Computed values

When Ir(CO)3 adsorbed on the Al/Ir termination of IrAl(110) is calculated with RPBE//rev-vdW-DF2 (remark: the same calculation in rev-vdW-DF2 missed its lab check), the E_form using solid Ir and CH4, H2O and H2 gases as references is 4.57 eV.

We ran DFT (PBEsol) on the asymmetric 22.6° grain boundary (13 -11 3)/(7 13 -9) (Σ13) in CsCl-type NiAl (remark: not checked against measurements) and found that its E_GB is 1.22 J/m^2.

We ran DFT (PBEsol) on polar orthorhombic ZrO2 (space group 29) with cation-site Ca at 6.25% and compensating O vacancies on 3.12% of the O sublattice (zero stress, single Zr30Ca2O62 SQS, single domain, axis 1 ∥ long axis, axis 3 ∥ P (fluorite reference)) (remark: not checked against measurements; the polar phase is strongly distorted) and found that its d33 is 0.7 pm/V, its d31 is 5.8 pm/V, its d32 is -4.5 pm/V, its d15 is 3.8 pm/V, its d24 is 13.6 pm/V and its piezoelectric strain coefficient d33,f of a laterally clamped film, along c is 0.78 pm/V.

When yttrium incorporated on the aluminum sublattice in alpha-Al2O3 (charge +1, spin 1/2, about C1 symmetry, nucleus: O with 3 Al at 1.86 to 1.95 Å and 1 Y at 2.14 Å, 2.25 Å from the atom with the most spin) is calculated with r²SCAN on HSE06 geometries (remark: in a test radical the isotropic part was over 25% off the all-electron value), the Fermi contact hyperfine coupling a_iso of ¹⁷O is -47.0 MHz and the ¹⁷O anisotropic HFCC A_aniso (A∥ = A_iso + 2A_aniso) is -34.4 MHz.

When B-O bond cleavage in BF2-OSi(OH)3 (a borosilicate glass cluster model) by HF with H3O⁺ in aqueous solution (microsolvated by 3 additional H2O, c(preassociated etchant) = 1 mol/L, associative path) is calculated with ωB97M-V/SMD//B3LYP-D4 (remark: this method missed its lab check), the reactant-complex free energy at 25 °C, referenced to the free reactants is 21.4 kJ mol⁻¹, the Gibbs energy of activation for TS1 measured from the separated reactants (B-F formation and H transfer, 25 °C) is 23.6 kJ mol⁻¹, the Gibbs free energy at 25 °C of adduct intermediate Int1 referenced to the infinitely separated reactants is -25.7 kJ mol⁻¹, the Gibbs free energy of the second transition state (H transfer) relative to the separated reactants at 25 °C is -19.6 kJ mol⁻¹, the Gibbs free energy of the second intermediate (adduct) relative to the separated reactants at 25 °C is -23.0 kJ mol⁻¹ and the ΔG of the product complex vs. separated reactants (25 °C) is -24.9 kJ mol⁻¹.

When the surface reaction WOCl4* + SiI3* ⟶ WOCl3* + SiClI3* on the Si-terminated tetragonal WSi2(112) slab is calculated with optB88-vdW//rev-vdW-DF2 (remark: this method puts whole depositions too far uphill; the surface itself rearranges; an adsorbate has partly split), the reaction energy with each species adsorbed separately is 0.14 eV.

When the (001) surface of rutile (P42/mnm) SnO2 (bare, lowest termination found) is calculated with r²SCAN+rVV10 (remark: not checked against measurements), the surface energy is 2.35 J/m².

We ran r2SCAN meta-GGA on a free-standing 4.91 nm thick (111) film of CoSi2 [Fm-3m] (48 atomic layers, both faces Si-terminated and cut 0.77 Å above the next Co layer) (remark: this method missed its lab check on elements' work functions) and found that its electron work function is 5.23 eV.